The band of the Si-H stretch of SiH3 bonded to Si (3 modes per cell) at the reacting site after the step SiH4(g) → SiH3* + H* (at two bonded surface atoms (bare Si and bare Si)) on otherwise H-covered Si(110) (1.3 nm² cell) was studied in rev-vdW-DF2 (remark: not checked against measurements; the product may have lower forms), where its infrared intensity per cell for polarization perpendicular to the surface equals 28 km/mol.
Within r2SCAN+rVV10, cubic zinc-blende Al₀.₆₇Sc₀.₃₃N with Ge substituted on 18.8% of the cation sites and 6.25% of the cation sites left vacant for charge compensation (fully relaxed, single Al₂₀Sc₁₆Ge₉N₄₈ SQS) is found to have an average effective coordination number of Sc of 3.9, an average bond distance of Sc to its bonded neighbors of 2.076 Å, an average effective coordination number of Al of 3.9, an average bond distance of Al to its bonded neighbors of 1.899 Å, an average effective coordination number of Ge of 3.9 and an average bond distance of Ge to its bonded neighbors of 1.879 Å.